Crystal & Symmetry & System & Method & Result \\
\hline
Ag1 Al3 & #166 & (010) surface plane, 7.2 Å thick film & DFT-PBEsol & density of states within about 0.2 eV of the Fermi energy 0.303 states/eV per atom \\
NbW3 & Cmmm & - & DFT (LDA) & density of states within about 0.2 eV of the Fermi energy 0.407 states/eV per atom; ⟨v$_F$⟩ 7.325 10⁵ m/s \\
CrB-type YGe & - & (100) surface plane, 8.6 Å thick film & DFT-PBEsol & density of states within about 0.2 eV of the Fermi energy 0.913 states/eV per atom \\
Cs1 Rb1 & #221 & - & DFT (LDA) & density of states within about 0.2 eV of the Fermi energy 0.803 states/eV per atom; ⟨v$_F$⟩ 5.551 10⁵ m/s \\